the gas-phase reaction Al(OtBu)3 → Al(OtBu)2 + OtBu
functional: PBE0-D3(BJ)
remark: not checked against measurements
bond dissociation enthalpy (BDE) at 298 K: 463.8 kJ/mol
ΔrS(298 K, 1 bar): 214 J/(mol K)

amorphous In-Ga-Zn oxide (In:Ga:Zn = 1:1:2), In atom (bonded to 6 O; 3.73 Å from the defect) at an O vacancy holding one H (charge +1; as H on metal; the missing O was bonded to 1 In, 1 Ga and 2 Zn; nearest metals Zn at 1.9 Å, Zn at 1.9 Å, In at 2.3 Å, Ga at 2.9 Å and Ga at 3.6 Å)
functional: LAK on r2SCAN geometries
remark: such values missed their lab check, which had only other elements; a learned potential made the glass
¹¹⁵In NQCC (C_Q): -250 MHz

HI adsorbate on the aluminum-terminated (001) face of θ-CuAl2
functional: rev-vdW-DF2
remark: some starts fell apart, so it may be short-lived
change in zero-point vibrational energy (ZPVE) upon adsorption: 0.02 eV
sum of net atomic Bader charges over the adsorbate: -0.10 e
ΔΦ_ads at an area of 1.46 nm² per adsorbate: -0.12 eV
highest harmonic wavenumber of the adsorbate: 1931 1/cm

unsupported 6-cation-layer Hf0.5Zr0.5O2 (010) slab cleaved from the monoclinic P21/c phase, Hf planes alternating with Zr planes, H2O coverage: 4 per 27 Å² cell on each face
functional: r2SCAN+rVV10
remark: not checked against measurements; some molecules are loosely bound and turn easily; sensitive to the arrangement of H; the k-mesh can miss a band edge
surface ionization potential on the side where the vacuum level lies higher: 6.89 eV
ionization potential (IP) at the face with the lower vacuum level: 5.71 eV
electron affinity χ on the side with the higher vacuum level: 2.47 eV
electron affinity of the surface with the lower vacuum level: 1.29 eV
calculated E_gap (counting any surface states): 4.41 eV

amorphous SiCN:H dielectric whose H atomic fraction is 39% (represented by Si36N22C28H54), reaction Si-N + HCl → Si-Cl + H-N of one molecule with one Si-N bond, one representative bond, length 1.77 Å, reacting Si center with 1 N and 3 C neighbors, departing N with 3 Si at 113° and 119° relative to the bond
functional: PBE0-D3(BJ) on r2SCAN+rVV10 geometries
remark: the glass is a bond-switching model; the highest of 2 saddles
calculated supercell bandgap at the Γ point in the transition state: 4.79 eV

a-InGaZnO (In:Ga:Zn = 2:1:3), In atom (bonded to 6 O; 3.09 Å from the defect) at interstitial H (charge -1; as H on metal; nearest metals Zn at 1.6 Å, Zn at 1.9 Å, Zn at 2.1 Å, Zn at 2.3 Å and Zn at 3.0 Å)
functional: LAK on r2SCAN geometries
remark: such values missed their lab check, which had only other elements; a learned potential made the glass; usually not the lowest form at this charge
¹¹⁵In NQCC (C_Q): -142 MHz

Cl atom loss from gas-phase AlHFCl⁻ to give AlHF⁻
functional: ωB97M-V//ωB97X-D3(BJ)
remark: not checked against measurements
fragmentation energy at 0 K: 4.40 eV

amorphous HfO2 with 6.7 OH groups/nm², Hf atom (in C6H18HfN3; bonded to 3 N, and to 2 O of the surface) of the adsorbed product of the step O-H* + Hf(NMe2)4 → O-Hf(NMe2)3* + HNMe2, at a coverage of 0.84/nm²
functional: r2SCAN ΔSCF on r2SCAN+rVV10 geometries
remark: not checked against measurements; one small patch, and a learned potential made the glass; the product may have lower forms; less sure for a transition metal in a compound
Hf 4f7/2 binding energy shift relative to Hf bonded to 4 N in gas-phase Hf(NMe2)4: -0.21 eV
initial-state part of the Hf 4f7/2 shift (relative to Hf bonded to 4 N in gaseous Hf(NMe2)4): 0.54 eV
final-state (screening) part of the Hf 4f7/2 shift (relative to Hf bonded to 4 N in gaseous Hf(NMe2)4): -0.75 eV

zinc blende gallium arsenide, defect pair of B incorporated on the Ga sublattice and interstitial H, charge-state-specific ground-state geometry
functional: HSE06
minimum principal component of the elastic dipole tensor, charge state +1, Fermi level at the valence band maximum (positive for expansion): -6.0 eV
middle principal elastic dipole moment at charge +1, Fermi level at VBM (sign convention: positive expands the crystal): -5.9 eV
largest eigenvalue of the defect force-dipole tensor at charge +1, with the Fermi level at the valence band edge (positive when the defect expands the lattice): -0.8 eV

one Sb atom on free-standing monolayer 1H-WSe2 with one W vacancy
functional: HSE06+rVV10 on r2SCAN+rVV10 geometries
remark: not checked against measurements; a trap on the path costs more to leave; from below, a trap on the path costs more to leave; assumes that the spin changes freely; leaving the opening costs more
energy barrier for penetration through the sheet from above, measured from the landing site: 1.13 eV
Eb(bottom→top) through the sheet, referenced to the landing site: 1.13 eV

amorphous SiO2 with 4.1 OH/nm², dichlorobis(cyclopentadienyl)hafnium adsorbed on a full inhibitor layer of (dimethylamino)trimethylsilane (bound by SiMe3(NMe2) + H* → SiC3H9* + C2H7N; 2.8 per nm²), in-plane cell area 1.45 nm², pressure of the gas 10 Pa
functional: transition-state theory on r2SCAN+rVV10
remark: not checked against measurements; one patch of a glass that a learned potential made; the slab has a lower form; with estimated vibrations
log10 of the equilibrium fractional coverage by the intact molecule at 250 °C, ignoring reactions: -8.6

zinc blende Al0.75Sc0.25N with Be on 18.8% of the cation sites and compensating vacancies on 6.25% of the N sites, stress-free, one quasi-random Al27Sc12Be9N45 cell
functional: r2SCAN
remark: not checked against measurements
energy difference from the wurtzite phase, E − E_wurtzite: 84.0 meV per formula unit

ZB indium phosphide, indium–phosphorus divacancy, charge -1, spin 1/2, about C3v symmetry, nucleus: P with 4 In at 2.56 Å, 6.32 Å from the atom with the most spin, mean of 6 alike
functional: r2SCAN on HSE06 geometries
remark: this charge is never the stable one
atomic spin population (Voronoi partitioning): 0.007 electrons

N dopant at the coincident-lattice interphase boundary between Ir(111) and body-centred cubic Ta(110), one solute atom per 0.77 nm², with Ta strained 0.8% and -1.3% to fit a 6:5 surface-cell match at 19.5° rotation
functional: r2SCAN
remark: this method missed its lab check; an idealized interface, with no sites tried inside the Ta; the conductor would break within itself first
change in ideal work of separation per segregant atom, Rice-Wang thermodynamic model, segregant on the Ir fracture surface (negative if embrittling): 1.82 eV
ΔW_sep per unit area, solute staying with the Ir slab on separation: 0.38 J m-2

perovskite BaTiO3 with 6 Zr for Ti in 8 formula units, one quasi-random cell, stress-free, space group Cmc21, pseudocubic axes a ≤ b ≤ c
functional: PBEsol
remark: not checked against measurements; includes local shifts around the defects
polar displacement parallel to a averaged over titanium sites: 0.000 Å
site-averaged Ti polar displacement δb: 0.000 Å
mean Ti polar displacement ⟨uc⟩: 0.172 Å

electron ionization of gaseous MoO2(OH) with neutral loss of MoO2 to leave OH⁺ and 2 free electrons
functional: CCSD(T)//ωB97X-D3(BJ)
remark: not checked against measurements; some of this molecule's thresholds have a large triples correction
thermochemical reaction threshold ΔE(0 K): 17.86 eV

tetragonal TiAlN2 (space group I4_1/amd, tetragonal), Zn incorporated on the Al sublattice, chemically ordered alloy
functional: r2SCAN
Bader charge on Zn: 1.20 e
μ(Zn): 0.0 μ_B
defect relaxation volume: 2.8 Å³
nearest Zn–N separation: 2.07 Å

bare (111) face of copper, reaction [C6H5S]* + Hf(NMe2)4 → NMe2* + [C6H5S]Hf(NMe2)3 (Hf(NMe2)4 = tetrakis(dimethylamido)hafnium) at a full inhibitor layer of benzenethiol (bound by PhSH → C6H5S* + ½ H2; 5.4 per nm²), less one molecule per cell,, 1.48 nm² periodic slab model
functional: r2SCAN+rVV10
remark: not checked against measurements; a higher saddle may lie on the way; an inhibitor lifts off the surface, over an unknown barrier; from a constrained structure, not a true saddle
ΔE‡ relative to the separated reactants: 1.72 eV
surface reaction barrier starting from the adsorbed state: 2.38 eV

Cl interstitial in 1:3:6 (In:Ga:Zn) amorphous In-Ga-Zn oxide, vs. ½Cl2, Fermi level set to the CB edge, relaxed site structure for q = -1: twofold-coordinated chloride, r(Cl–Zn) = 2.37 Å and 2.38 Å
functional: r2SCAN
remark: a learned potential made the glass; not checked against measurements; one site in one model
defect formation energy, q = -1: -1.37 eV

amorphous In-Zn oxide (In:Zn = 1:2), 84 O atoms, defect-free, quenched sample 2
functional: r2SCAN
remark: such values missed their lab check; a learned potential made the glass
site-averaged absolute value of C_Q for ¹⁷O (all O sites): 2.73 MHz
mean absolute ¹⁷O quadrupolar coupling constant C_Q over the 12 sites coordinated by 3 metal atoms: 4.03 MHz
mean absolute ¹⁷O quadrupolar coupling constant C_Q over the 69 sites coordinated by 4 metal atoms: 2.54 MHz
mean absolute ¹⁷O quadrupolar coupling constant C_Q over the 3 sites coordinated by 5 metal atoms: 1.78 MHz

amorphous InGaZnO4, O atom (bonded to 1 In, 1 Ga and 2 Zn; 3.45 Å from the defect) at an O vacancy (charge +2; the missing O was bonded to 1 In, 1 Ga and 1 Zn; nearest metals In at 2.1 Å, Zn at 2.2 Å, Ga at 2.4 Å, Zn at 2.9 Å and Zn at 3.0 Å)
functional: r2SCAN
remark: not checked against measurements; a learned potential made the glass; without the cell's charged background, about 0.2 eV higher per unit of positive charge; with the core hole its sign may differ
initial-state oxygen 1s core-electron binding energy minus its mean value in the film without defects: 0.41 eV
change in the atom's initial-state O 1s binding energy on introducing the defect: 0.15 eV

Si(100)-(2×1) with every dimer capped by one OH and one H, the OH groups aligned on one side of the row, Mo atom (in MoO2; bonded to 2 O, and to 2 O of the surface) of the adsorbed product of the step O-H* + O-MoO2Cl* → (O)2MoO2* + HCl (earlier: MoO2Cl2 binds at O-H and loses Cl as HCl), at a coverage of 0.85/nm²
functional: r2SCAN+rVV10
remark: the product may have lower forms
shortest Mo–O bond: 1.68 Å
max. Mo-O bond distance: 1.70 Å
shortest Mo–O_surf bond distance: 1.88 Å
longest adsorbate–surface Mo–O bond: 1.89 Å
vertical position with respect to the top non-H surface atom prior to adsorption: 0.5 Å

Si(OEt)4 adsorbed on bare MgO(100), molecular adsorbate, areal density 0.71 nm⁻²
functional: r2SCAN+rVV10
adsorbate charge state from Bader charge analysis (net charge, electron gain negative): -0.17 e
E_vac(after adsorption) − E_vac(before adsorption): -0.32 eV

In-Zn-O in the amorphous phase (In:Zn at. ratio 1:1), O atom (bonded to 2 In and 1 Zn at 2.00 to 2.14 Å), defect-free, melt-quenched sample 4
functional: r2SCAN
remark: such values missed their lab check; a learned potential made the glass
¹⁷O NMR quadrupolar coupling parameter C_Q: 4.74 MHz
electric-field-gradient (EFG) asymmetry η: 0.18